HSE06 hybrid DFT gives AgVI4 in C2/m, No. 12 a computed bandgap of 0.15 eV.